First-principles data

- molybdenum mononitride (Pnma), helium hopping between interstitial positions, highest-lying saddle-point configuration for helium migration in the [010] direction, with 2 Mo and 2 N beside the migrating atom: DFT (r2SCAN) Bader charge on He -0.08 e, volume of the He atom's Bader basin 3.3 Å³
- HZO (Pc), nitrogen on the oxygen site, at an O site coordinated by 2 Hf and 2 Zr (mean distance 2.19 Å), magnetic moment 0 μB in charge state +5 and 1 μB in charge state +4, metastable configuration in charge state +5: hybrid DFT (HSE06) (remark: it has rearranged away from the named sites; one charge is never the lowest (negative U); an unsure charge correction; a lower structure may be missing) ΔQ (+5/+4) 3.04 amu^½ Å, peak atomic displacement for the +5/+4 charge-state pair 0.19 Å
- α-quartz silica (P3221), boron-zirconium pair (B_Si–Zr_Si), most stable configuration of each charge state: DFT (r2SCAN) (remark: not checked against measurements) min eig(Pij), elastic dipole tensor, q = -1, EF − E_VBM = 0 (positive for expansion) -2.8 eV, median eigenvalue of Pij for q = -1 and EF = Ev (positive = lattice expansion) 1.0 eV, highest principal component of the elastic dipole tensor, P_max (charge state -1, Fermi level at the valence band maximum, positive for expansion of the host) 8.3 eV
- α-quartz germanium dioxide (P3121), fluorine-hafnium pair (F_O–Hf_Ge), charge 0, spin 1/2, about C1 symmetry, nucleus: Ge with 3 O at 1.75 to 1.77 Å, with the most spin: hybrid DFT (HSE06) (remark: this charge is never the stable one; the sign means little, as η is near 1) ⁷³Ge quadrupolar coupling constant 15.8 MHz, electric field gradient asymmetry parameter 0.92
- the gas-phase protolysis TiCl4 + PH3 → Ti(PH2)Cl3 + HCl: ωB97M-V//ωB97X-D3(BJ) (remark: this method missed its lab check on transition metals' reaction enthalpies) enthalpy change of the reaction at 298 K 112.9 kJ mol⁻¹, reaction Gibbs free energy (T = 100 °C, p = 1 bar) 105.6 kJ mol⁻¹, reaction Gibbs free energy (T = 200 °C, p = 1 bar) 103.5 kJ mol⁻¹, reaction Gibbs free energy (T = 300 °C, p = 1 bar) 101.3 kJ mol⁻¹, reaction Gibbs free energy (T = 400 °C, p = 1 bar) 98.9 kJ mol⁻¹
- indium zinc oxide (amorphous, 1 In per 5 Zn), O atom (of a hydroxyl; neighbours Zn at 1.97 Å (which has 4 O), Zn at 2.01 Å (4 O), Zn at 2.06 Å (4 O); H at 1.006 Å; 1.01 Å from the defect) at interstitial H (charge +1; as a hydroxyl; nearest metals Zn at 2.2 Å, Zn at 2.3 Å, Zn at 2.4 Å, Zn at 2.5 Å and Zn at 2.6 Å): DFT (r2SCAN) (remark: such values missed their lab check; a learned potential made the glass) oxygen-17 quadrupolar coupling C_Q -3.14 MHz, quadrupolar asymmetry parameter ηQ 0.54
- monoclinic ZrO2 (P21/c), Y on Zr's site next to a vacancy of O, charge +1, on the O site with 3 Zr at 2.05 to 2.16 Å, atom: Zr with 6 O at 2.04 to 2.16 Å, 2.3 Å from the defect: PBEsol ΔSCF on r2SCAN geometries (remark: such values missed their lab check, which had only other elements) Zr 3d binding energy shift with respect to the pristine bulk 0.33 eV
- wurtzite gallium nitride (P63mc), calcium-fluorine pair (Ca_Ga–F_i), charge -1, C1 symmetry, local vibrational mode: the 8th highest of 9, in a phonon gap: DFT (r2SCAN) mode kinetic energy fraction on the defect F 0.46, normalized kinetic energy distribution (KED) weight in the mode for a neighboring N atom 2.27 Å away from the defect's F 0.11, fraction of the mode's kinetic energy on a Ca atom 2.18 Å from the defect's F atom 0.09, fraction of the mode's kinetic energy on a Ga atom 2.01 Å from the defect's F atom 0.06, fraction of the mode's kinetic energy on a Ga atom 2.11 Å from the defect's F atom 0.03, normalized kinetic energy distribution (KED) weight in the mode for a neighboring N atom 2.42 Å away from the defect's F 0.03
- glassy Ga2O3, O atom (bonded to 3 Ga at 1.82 to 1.97 Å), non-defective cell, melt-quench realization 8: r2SCAN with semicore states (remark: such values missed their lab check; a learned potential made the glass) oxygen-17 quadrupolar coupling C_Q 5.71 MHz
- scandium trialuminide (Pm-3m), L12 structure, tension along [100] at a constant pressure of 8 GPa, other stresses relaxed, stress and strain taken relative to the hydrostatic state: RPBE (remark: past the first instability in r2SCAN) true tensile stress at 47.5% strain 23.9 GPa, true tensile stress at 50% strain 23.8 GPa, true tensile stress at 52.5% strain 23.6 GPa, true tensile stress at 55% strain 23.4 GPa
- electron attachment to an isolated Y(NCO)3 molecule with dissociation into neutral Y(NCO)2 and the NCO⁻ anion: PBE0-D3(BJ)//ωB97X-D3(BJ) (remark: not checked against measurements) thermodynamic energy threshold E_thr at 0 K 1.80 eV
- reaction AlH3(N(CH3)3)* → AlH3* + N(CH3)3* on Mo(110) precovered with 2.3 (Cp) per nm², periodic surface cell of 1.75 square nanometres: rev-vdW-DF2 breaking Al-N bond distance at the TS 3.08 Å, TS imaginary mode frequency with a frozen slab (absolute value) 36 cm^-1, Bader charge on the adsorbate in the transition state (net) -0.27 e, ZPVE correction to the forward barrier height -0.08 eV